compound & space group & system & method & result \\
\hline
tetragonal AlBN$_{2}$ & P$\bar{4}$m2 & +1% (001) biaxial strain & DFT (r2SCAN) & lattice strain perpendicular to the (001) planes -0.629 % \\
hexagonal CaCuSb & P6$_{3}$/mmc & - & r2SCAN+D3(BJ) & near-Fermi-level density of states (DOS, window half-width ≈ 0.2 eV) 0.117 states/eV per atom \\
trigonal Nb$_{2}$W$_{3}$Mo$_{4}$ & P$\bar{3}$m1 & -0.5% (0001) biaxial strain & hybrid DFT (HSE06) & near-Fermi-level density of states (DOS, window half-width ≈ 0.2 eV) 0.306 states/eV per atom; strain energy 1.098 meV/atom; average in-plane normal stress (+ tensile, − compressive) -2.117 GPa \\
tetragonal TiSiO$_{4}$ & I$\bar{4}$ & - & DFT (r2SCAN) & formation energy per atom -3.13 eV atom⁻¹ \\